First-principles data

Calculations on Cs₂Ag₂TiTe₄ (C222, #21) with r2SCAN+rVV10 yield an electron density-of-states effective mass of 0.85 m_e, an effective DOS Nc (T = 300 K) of 2e+19 per cm³, a splitting between the lowest and second-lowest conduction bands of 0.32 eV, an effective hole mass of 0.74 m_e, a mdh* of 1.1 m_e and an effective density of states in the valence band at room temperature of 2.7e+19 per cm³.
Calculations on Ba₂SrIn₂ (C2/m, #12) with r2SCAN yield an elastic stiffness C44 of 4.8 GPa, an elastic stiffness C55 of 8.0 GPa, an elastic stiffness C66 of 8.2 GPa, an elastic stiffness C15 of 3.7 GPa, an elastic stiffness C25 of 2.0 GPa and an elastic stiffness C35 of -1.1 GPa.